Computed values

| Formula | Space group | Method | Result |
|---|---|---|---|
| GaPtMg2La | I4mm, tetragonal | r2SCAN | La 5d projected DOS at the Fermi level (states/eV per La atom) 0.93; La 4f projected DOS at the Fermi level (states/eV per La atom) 0.12; Pt 5d projected DOS at the Fermi level (states/eV per Pt atom) 0.22; Ga 4s projected DOS at the Fermi level (states/eV per Ga atom) 0.042; Ga 4p projected DOS at the Fermi level (states/eV per Ga atom) 1.04 |
| Mn2Te3Se | Pm, monoclinic | r2SCAN+rVV10 | Se 4p orbital occupancy per atom 4.6; DOS-weighted average of E − E_F over occupied Se 4p states -3.19 eV |
| Au6RhZr2 | C2/m, monoclinic | r2SCAN | total DOS at the Fermi energy calculated with SOC 0.37 per eV per atom |
| Rb2TeI4 | I4/mmm, tetragonal | r2SCAN+rVV10 | I 5p orbital occupancy per atom 5.4; normalized first moment of the occupied I 5p projected density of states about the VBM -1.85 eV |